Simulation summary

Crystal  Symmetry  System  Functional  Result
monoclinic Ca4GeN4  P21/c, no. 14  Al interstitial  the study of a defect (r2SCAN, against HSE06's band edges)  defect formation energy at mid-gap under the most favorable growth conditions 2.81 eV; interstitial formation energy at mid-gap (elemental reference) 0.42 eV
orthorhombic Nb5Bi  Cmmm, no. 65  -  r²SCAN  formation energy from the elements 0.02 eV atom⁻¹
rhombohedral LaBiO3  R3c, no. 161  -  r²SCAN  density ρ 7.68 g/cc; formation energy with respect to competing phases 83 meV per atom; cohesive energy (E_coh) 5.40 eV atom⁻¹
cubic Rb2NaCeF6  Fm-3m, no. 225  -  r2SCAN+U  bulk modulus B 38 GPa
rhombohedral ordered Mg0.5Zn0.5Se0.5S0.5  R3m, no. 160  -  HSE06  computed energy gap 2.98 eV
tetragonal NiGe  P4/nmm, no. 129  -  PBEsol  density ρ 8.53 g/cc; formation energy with respect to competing phases 98 meV per atom; DOS(EF) 0.31 per eV per atom
monoclinic Ba3Fe10SnO20  C2/m, no. 12  -  r2SCAN+U (on a learned potential's structures, which DFT didn't relax again where its forces were small, with any size correction from that potential's own relaxations)  interstitial Cu migration barrier along the lowest-energy path 0.738 eV
orthorhombic NbCoB2  Pnma, no. 62  -  PBEsol  shear modulus G 186 GPa; Young's modulus E 462 GPa
cubic Mg2AuGa  Fm-3m, no. 225  neutral Mg-site vacancy, magnesium chemical potential at its upper limit  r²SCAN  defect formation energy 0.16 eV
orthorhombic SrNiGe(101)  Pnma, no. 62  nonmagnetic calculation  r²SCAN  E_vac − EF 2.25 eV
triclinic AgMn16Cr7O32  P-1, no. 2  -  HSE06  volume 10.9 Å^3/atom
tetragonal Ti2V2Ru  I4/mmm, no. 139  -  r²SCAN  magnetization M 0.00 Bohr magnetons per atom
LSO (Lu2SiO5)  -  Si on the Lu site  the study of a defect (r2SCAN, against HSE06's band edges)  defect formation energy at mid-gap under the most favorable growth conditions 2.24 eV
orthorhombic BaRhSn4  Cmcm, no. 63  -  r2SCAN+rVV10  volume 25.6 Å^3/atom
hexagonal Ca6GaN5  P63/mcm, no. 193  -  r²SCAN  volume 17.3 Å^3/atom
monoclinic Li2Sn2S3  C2/m, no. 12  -  r2SCAN+rVV10  shear modulus G 21 GPa; Young's modulus E 51 GPa
monoclinic Bi10Mo3O24  C2, no. 5  -  r²SCAN  density ρ 7.87 g/cc; formation energy with respect to competing phases -4 meV per atom; cohesive energy (E_coh) 4.54 eV atom⁻¹
Li4Ni3Ti3Sb2O16  Cm  -  r2SCAN+U  magnetization M 0.00 Bohr magnetons per atom
A15 W3Si(321)  -  -  r²SCAN  surface energy γ 2.91 J m⁻²
hexagonal Hf2CoAl3(11-20)  P63/mmc, no. 194  -  r²SCAN  E_vac − EF 4.35 eV
TlMo6O17  P-3m1  -  r2SCAN, with faces that a learned potential relaxed and DFT didn't  formation energy of a 5 nm nanoparticle from MLIP-relaxed slabs (no DFT relaxation) -1.986 eV atom⁻¹
orthorhombic Li2FeI4  Pnma, no. 62  -  r²SCAN  volume 32.4 Å^3/atom
hexagonal Y2GaTe  P63/mmc, no. 194  -  PBEsol  formation energy from the elements -0.90 eV atom⁻¹
triclinic Ba(O2)2  P-1, no. 2  -  HSE06  volume 17.3 Å^3/atom